diffusion of the Si self-interstitial along the Σ3 (111)[1-10] symmetric tilt grain boundary in fluorite NiSi2 by RPBE (remark: not checked against measurements; the defect's lowest form includes an antisite, and might come apart) -> migration barrier in the easiest direction minus the bulk's -0.14 eV, migration barrier in the easiest direction minus the bulk's, plus the segregation energy -3.43 eV